| formula | space group | system | method | remark | result | measured |
|---|---|---|---|---|---|---|
| LaYCu2O4 | P-3m1 | (11-20) surface, 7.3 Å film | HSE06 | - | electron affinity χ 1.32 eV | - |
| Ti3AuAl2(100) | No. 65 | 5.8 Å film | PBEsol | - | surface formation energy 1.92 J/m² | - |
| hafnon (HfSiO4) | - | Sn incorporated on the Hf sublattice, 1 in 6 | r2SCAN | - | calculated widest band gap in the vicinity of the Fermi level 4.086 eV; calculated highest occupied to lowest unoccupied eigenvalue gap 4.086 eV | undoped HfSiO4 (amorphous): band gap = 6.0 eV |
| Cs3CdCl5 | No. 140 | In incorporated on the Cd sublattice, 1 in 4 | r²SCAN+D3(BJ)-ATM | doubtful: it includes the strain energy of another functional's geometry | substitution energy 1.29 eV | - |